columnar-ordered Sc-substituted wurtzite AlN (Sc on 33.3% of cation sites, filled columns parallel to the c axis) (mechanically free, Al32Sc16N48 cell, homogeneous polarity inversion along the layered hexagonal pathway) was studied in r2SCAN+rVV10, where its transition-state cell volume normalised by the number of cation sites equals 21.86 Å^3, its c/a ratio at the saddle point equals 1.263 and its theoretical energy band gap (at the transition state) equals 1.73 eV. Ge-doped, O-deficient polar orthorhombic Pca2_1 ZrO2 with Ge on 6.25% of cation sites and uncompensated vacancies on 3.12% of O sites (stress-free, single Zr30Ge2O62 special quasirandom structure, collective polarization reversal through the Pbcm intermediate with oxygen crossing the cation planes) was studied in r2SCAN+rVV10, where its transition-state cell volume normalised by the number of cation sites equals 33.37 Å^3 and its theoretical energy band gap (at the transition state) equals 2.97 eV.